DFT results

We ran r2SCAN+rVV10 on a free-standing Hf0.5Zr0.5O2 slab (parent phase: monoclinic P21/c, orientation: (011), cation layers: 8) (hafnium planes alternating with zirconium planes, each surface having 3 oxygen atom(s) per 38 Å² cell replaced with 2 fluorine atoms apiece) (remark: not checked against measurements) and found that its mean bond length of F bound to 1 cation (at the face with the higher vacuum level) is 1.88 Å, its mean Bader charge of F bound to 1 cation (at the face with the higher vacuum level) is -0.64 e, its average bond length of 2-fold coordinated F at the surface with the higher vacuum level is 2.12 Å, its average partial charge (Bader) of F with cation coordination number 2 at the higher-vacuum-level termination is -0.73 e, its average bond length of 3-fold coordinated F at the surface with the higher vacuum level is 2.21 Å and its average partial charge (Bader) of F with cation coordination number 3 at the higher-vacuum-level termination is -0.78 e. When a polar o-phase (Pca21) ZrO2 (101) film with 8 layers of metal ions and vacuum on both sides (37 Å² surface cell with 1 N on the positive face and 1 F on the negative, each in place of one O, polar along [001]) is calculated with r2SCAN+rVV10 (remark: not checked against measurements), the mean bond length of F bound to 1 cation (at the polarization's negative face) is 1.92 Å, the mean Bader charge of F bound to 1 cation (at the polarization's negative face) is -0.71 e, the mean cation–O bond length for 3-coordinate O on the negatively polarized surface is 2.13 Å and the mean net atomic charge from Bader analysis for oxygen bonded to 3 cations on the face at the negative end of the polarisation is -1.32 e. We ran r2SCAN+rVV10 on a free-standing rutile (P42/mnm) TiO2(110) slab with 4 cation layers (2×1 in-plane cell, uptake of 2 HF per face per 38 Å²) (remark: not checked against measurements) and found that its avg. bond length of surface F (bound to 1 cation) is 1.83 Å, its avg. Bader charge of surface F (1-fold cation-coordinated) is -0.67 e, its average surface M–F_2c bond length is 1.99 Å, its average Bader charge of 2-fold coordinated surface F is -0.72 e, its average surface M–O_2c bond length is 1.83 Å and its average Bader charge of 2-fold coordinated surface O is -1.03 e. We ran r2SCAN+rVV10 on a free-standing HfO2 slab (parent phase: monoclinic P21/c, orientation: (001), cation layers: 2) (2 O replaced by 2 F apiece on each surface per 26 Å² cell) (remark: not checked against measurements) and found that its avg. bond length of surface F (bound to 1 cation) is 1.90 Å, its avg. Bader charge of surface F (1-fold cation-coordinated) is -0.66 e, its average surface M–F_2c bond length is 2.08 Å, its average Bader charge of 2-fold coordinated surface F is -0.73 e, its average surface M–O_3c bond length is 2.08 Å and its average Bader charge of 3-fold coordinated surface O is -1.30 e. We ran r2SCAN+rVV10 on a freestanding (01-12)-oriented α-Al2O3 (corundum structure, R-3c) film 8 cation layers thick (1 adsorbed HF per face per 24 Å² surface unit cell, indices based on a 4.8 × 4.8 × 13.0 Å unit cell) (remark: not checked against measurements) and found that its avg. bond length of surface F (bound to 1 cation) is 1.71 Å, its avg. Bader charge of surface F (1-fold cation-coordinated) is -0.86 e, its average surface M–O_3c bond length is 1.84 Å, its average Bader charge of 3-fold coordinated surface O is -1.64 e, its average surface M–O_4c bond length is 1.92 Å and its average Bader charge of 4-fold coordinated surface O is -1.68 e.